Within DFT-r2SCAN, BaSr4Ga2 (Cmmm) is found to have an electrons per atom (filled shells, Ba 5p) of 6.0, a band centre from the Fermi level (filled shells, Ba 5p) of -14.40 eV, an electrons per atom (filled shells, Ga 4s) of 1.5, a band centre from the Fermi level (filled shells, Ga 4s) of -5.81 eV, an electrons per atom (filled shells, Ga 4p) of 3.0 and a band centre from the Fermi level (filled shells, Ga 4p) of -1.29 eV.
Within r²SCAN+rVV10, UScTe₃ (Cmcm) is found to have a plasma frequency of 0.76 eV, a rms Fermi velocity of 2.12 ×10⁵ m/s, a resistivity times mean free path of 205 ×10⁻¹⁶ Ω m², a lowest plasma frequency of 0.55 eV, a highest plasma frequency of 1.05 eV and a resistivity times mean free path along best axis of 108 ×10⁻¹⁶ Ω m².
Cm₂Sn₂O₇ (Fd-3m) was studied in DFT-r2SCAN, where its largest spin moment within a sphere equals 6.35 μB, its mean spin splitting in the top 1 eV of filled states equals 0.087 eV, its mean spin splitting in the bottom 1 eV of empty states equals 0.011 eV and its best other order less best altermagnet equals -0.1 meV per magnetic atom.
InHfIr₂ (I4/mmm) was studied in DFT-r2SCAN (remark: metallic, and in good metals electrons carry most of the heat), where its electronic thermal conductivity by Wiedemann Franz at 300 K equals 95 W/(m K), its bulk over shear modulus equals 2.07, its longitudinal sound speed equals 4.65 km/s, its transverse sound speed equals 2.52 km/s, its mean sound speed equals 2.81 km/s, its Debye temperature equals 327 K and its minimum lattice thermal conductivity equals 0.82 W/(m K).